Simulation summary

Ni7AgIn4 (Imm2, no. 44), 5 GPa by DFT-r2SCAN → a-axis lattice constant 4.289 Å, b-axis length 10.44 Å, cell parameter along the c axis 7.447 Å, ρ 9.742 g cm⁻³, ⟨dNN⟩ 2.488 Å, d_min(Ni–first shell) 2.389 Å